We ran r²SCAN-D4//ωB97X-D3(BJ) on gaseous RuF(CO)3 (name: tricarbonylfluororuthenium) (remark: not checked against measurements) and found that its vertical ionization energy is 9.30 eV, its adiabatic ionization energy is 8.05 eV, its vertical electron affinity is 2.37 eV, its adiabatic electron affinity is 2.86 eV and its anion vertical detachment energy is 3.53 eV.
When gaseous Mo(C6H6)(CO) (name: (benzene)(carbonyl)molybdenum) is calculated with ωB97M-V//ωB97X-D3(BJ) (remark: not checked against measurements), the vertical ionization energy is 6.48 eV, the adiabatic ionization energy is 6.29 eV, the vertical electron affinity is 0.36 eV, the adiabatic electron affinity is 0.59 eV and the anion vertical detachment energy is 0.85 eV.
We ran ωB97M-V//ωB97X-D3(BJ) on gaseous NbMe5 (name: pentamethylniobium) (remark: not checked against measurements) and found that its vertical ionization energy is 9.01 eV, its adiabatic ionization energy is 7.84 eV, its vertical electron affinity is 0.61 eV, its adiabatic electron affinity is 0.96 eV and its anion vertical detachment energy is 1.22 eV.
When gaseous SeH(SMe) (name: hydrido(methanethiolato)selenium) is calculated with ωB97M-V//ωB97X-D3(BJ) (remark: not checked against measurements), the vertical ionization energy is 9.15 eV, the adiabatic ionization energy is 8.31 eV, the adiabatic electron affinity is 0.63 eV and the anion vertical detachment energy is 2.00 eV.
We ran PBE0-D3(BJ)//ωB97X-D3(BJ) on gaseous iBu (name: isobutyl radical) (remark: not checked against measurements) and found that its vertical ionization energy is 8.32 eV, its adiabatic ionization energy (the cation is rearranged) is 6.44 eV and its anion vertical detachment energy is 0.33 eV.
When gaseous GaH3(PH3) (name: trihydrido(phosphine)gallium) is calculated with r²SCAN-D4//ωB97X-D3(BJ) (remark: not checked against measurements), the vertical ionization energy is 9.94 eV, the adiabatic ionization energy (the cation is in loosely held pieces) is 8.12 eV, the adiabatic electron affinity (the anion is rearranged) is 0.29 eV and the anion vertical detachment energy (the anion is rearranged) is 2.38 eV.
When gaseous Si(NCO)3 (name: tris(isocyanato)silicon) is calculated with B2GP-PLYP-D3(BJ)//ωB97X-D3(BJ) (remark: not checked against measurements), the vertical ionization energy is 8.63 eV, the adiabatic ionization energy is 7.22 eV, the vertical electron affinity is 1.83 eV, the adiabatic electron affinity is 2.82 eV and the anion vertical detachment energy is 3.74 eV.
We ran B2GP-PLYP-D3(BJ)//ωB97X-D3(BJ) on gaseous HfF4(PMe3) (name: tetrafluoro(trimethylphosphine)hafnium) (remark: not checked against measurements) and found that its vertical ionization energy is 9.90 eV and its adiabatic ionization energy is 8.50 eV.
We ran B2GP-PLYP-D3(BJ)//ωB97X-D3(BJ) on gaseous AlF3(CO) (name: carbonyltrifluoroaluminium) (remark: not checked against measurements) and found that its vertical ionization energy is 14.21 eV, its vertical electron affinity is 0.03 eV, its adiabatic electron affinity is 1.26 eV and its anion vertical detachment energy is 2.43 eV.
We ran B2GP-PLYP-D3(BJ)//ωB97X-D3(BJ) on gaseous La(iPr-fmd) (name: (N,N'-diisopropylformamidinato)lanthanum) (remark: not checked against measurements; a ground state's spin is unsure) and found that its vertical ionization energy is 4.57 eV and its adiabatic ionization energy (the cation is rearranged) is 4.52 eV.
When gaseous TiCl2I (name: dichloroiodotitanium) is calculated with B2GP-PLYP-D3(BJ)//ωB97X-D3(BJ), the vertical ionization energy is 8.46 eV.
When gaseous SiCl2(OH) (name: dichloro(hydroxo)silicon) is calculated with ωB97M-V//ωB97X-D3(BJ) (remark: not checked against measurements), the vertical ionization energy is 8.75 eV, the adiabatic ionization energy is 7.39 eV, the vertical electron affinity is 1.52 eV, the adiabatic electron affinity is 2.69 eV and the anion vertical detachment energy is 3.65 eV.
When gaseous POI (name: iodooxophosphorus) is calculated with B2GP-PLYP-D3(BJ)//ωB97X-D3(BJ) (remark: not checked against measurements), the vertical ionization energy is 10.03 eV, the adiabatic ionization energy is 9.59 eV, the vertical electron affinity is 1.36 eV, the adiabatic electron affinity is 1.73 eV and the anion vertical detachment energy is 1.88 eV.
We ran B2GP-PLYP-D3(BJ)//ωB97X-D3(BJ) on gaseous FeBr(CO) (name: bromo(carbonyl)iron) (remark: not checked against measurements) and found that its vertical ionization energy is 8.99 eV, its adiabatic ionization energy is 8.37 eV, its vertical electron affinity is 0.71 eV, its adiabatic electron affinity is 1.02 eV and its anion vertical detachment energy is 1.18 eV.
When gaseous AsH2(NCO) (name: (isocyanato)arsine) is calculated with B2GP-PLYP-D3(BJ)//ωB97X-D3(BJ) (remark: not checked against measurements), the vertical ionization energy is 10.04 eV, the adiabatic ionization energy is 9.56 eV, the adiabatic electron affinity is 0.67 eV and the anion vertical detachment energy is 2.58 eV.
When gaseous AcOH (name: acetic acid) is calculated with CCSD(T)//ωB97X-D3(BJ), the vertical ionization energy is 10.93 eV and the adiabatic ionization energy is 10.61 eV.
We ran B2GP-PLYP-D3(BJ)//ωB97X-D3(BJ) on gaseous SiH2(NMe2) (name: (dimethylamido)dihydridosilicon) (remark: not checked against measurements) and found that its vertical ionization energy is 6.97 eV, its adiabatic ionization energy is 6.19 eV, its vertical electron affinity is 0.26 eV, its adiabatic electron affinity is 0.98 eV and its anion vertical detachment energy is 1.80 eV.
We ran B2GP-PLYP-D3(BJ)//ωB97X-D3(BJ) on gaseous MoCl5(NH2) (name: amidopentachloromolybdenum) (remark: not checked against measurements) and found that its vertical ionization energy is 10.40 eV and its vertical electron affinity is 3.62 eV.
We ran r²SCAN-D4//ωB97X-D3(BJ) on gaseous SiCpH (name: (cyclopentadienyl)hydridosilicon) (remark: not checked against measurements) and found that its vertical ionization energy is 8.09 eV, its adiabatic ionization energy is 7.23 eV, its vertical electron affinity is 0.32 eV, its adiabatic electron affinity (the anion is rearranged) is 0.70 eV and its anion vertical detachment energy (the anion is rearranged) is 1.35 eV.
When gaseous WF6(NHMe2) (name: (dimethylamine)hexafluorotungsten) is calculated with r²SCAN-D4//ωB97X-D3(BJ) (remark: not checked against measurements), the vertical ionization energy is 11.28 eV, the adiabatic ionization energy (the cation is in loosely held pieces) is 8.34 eV, the vertical electron affinity is 1.18 eV, the adiabatic electron affinity (the anion is in loosely held pieces) is 2.24 eV and the anion vertical detachment energy (the anion is in loosely held pieces) is 3.22 eV.
We ran CCSD(T)//ωB97X-D3(BJ) on gaseous AlH(NEtMe) (name: (ethylmethylamido)hydridoaluminium) (remark: not checked against measurements) and found that its vertical ionization energy is 7.31 eV, its adiabatic ionization energy is 6.25 eV, its vertical electron affinity is 0.64 eV, its adiabatic electron affinity is 1.13 eV and its anion vertical detachment energy is 1.38 eV.
We ran CCSD(T)//ωB97X-D3(BJ) on gaseous RuMe2 (name: dimethylruthenium) (remark: not checked against measurements) and found that its vertical ionization energy is 7.43 eV and its adiabatic ionization energy is 7.31 eV.
When gaseous IrCp(CO)(py) (name: carbonyl(cyclopentadienyl)(pyridine)iridium) is calculated with B2GP-PLYP-D3(BJ)//ωB97X-D3(BJ) (remark: not checked against measurements), the vertical ionization energy is 6.11 eV, the adiabatic ionization energy is 6.01 eV, the vertical electron affinity is 0.05 eV, the adiabatic electron affinity is 0.40 eV and the anion vertical detachment energy is 0.47 eV.
When gaseous Ta(iPr)F4 (name: tetrafluoro(isopropyl)tantalum) is calculated with r²SCAN-D4//ωB97X-D3(BJ) (remark: not checked against measurements), the vertical ionization energy is 10.10 eV, the adiabatic ionization energy is 8.71 eV, the vertical electron affinity is 0.38 eV, the adiabatic electron affinity is 0.81 eV and the anion vertical detachment energy is 1.75 eV.
We ran r²SCAN-D4//ωB97X-D3(BJ) on gaseous AlEtCl2 (name: dichloro(ethyl)aluminium) (remark: this method's mean absolute error is over its lab check's limit) and found that its vertical ionization energy is 10.07 eV.
We ran ωB97M-V//ωB97X-D3(BJ) on gaseous W(CO)4(NCMe) (name: (acetonitrile)tetracarbonyltungsten) (remark: not checked against measurements; far from the other functionals) and found that its vertical ionization energy is 7.03 eV and its adiabatic ionization energy is 6.81 eV.
When gaseous Hmmp (name: 1-methoxy-2-methyl-2-propanol) is calculated with ωB97M-V//ωB97X-D3(BJ), the vertical ionization energy is 10.00 eV and the adiabatic ionization energy is 8.73 eV.
When gaseous AlH2(NEt2) (name: (diethylamido)dihydridoaluminium) is calculated with PBE0-D3(BJ)//ωB97X-D3(BJ), the vertical ionization energy is 8.20 eV.
We ran B2GP-PLYP-D3(BJ)//ωB97X-D3(BJ) on gaseous CClBrI2 (name: bromochlorodiiodomethane) and found that its vertical ionization energy is 9.19 eV.
When gaseous SiF4(NH3) (name: amminetetrafluorosilicon) is calculated with CCSD(T)//ωB97X-D3(BJ) (remark: not checked against measurements), the vertical ionization energy is 13.33 eV and the adiabatic ionization energy (the cation is in loosely held pieces) is 10.05 eV.
When gaseous RhO(OH)2 (name: dihydroxooxorhodium) is calculated with PBE0-D3(BJ)//ωB97X-D3(BJ) (remark: not checked against measurements), the vertical ionization energy is 10.07 eV and the vertical electron affinity is 1.67 eV.
When gaseous Mo(OEt) (name: ethoxomolybdenum) is calculated with B2GP-PLYP-D3(BJ)//ωB97X-D3(BJ) (remark: not checked against measurements), the vertical ionization energy is 7.20 eV, the adiabatic ionization energy is 6.92 eV, the vertical electron affinity is 0.56 eV, the adiabatic electron affinity is 0.63 eV and the anion vertical detachment energy is 0.65 eV.